First-principles data

compound; space group; system; theory; remark; result
SnHgZn2S4; No. 121; (001) plane strained biaxially by -1%; HSE06; doubtful; electron effective mass 0.83 m_0
Mg2AsN3; No. 36; -; PET-OMat-S (machine-learned potential); -; lowest q = 0 optical phonon frequency ν_opt (minus sign if imaginary) 176.8 1/cm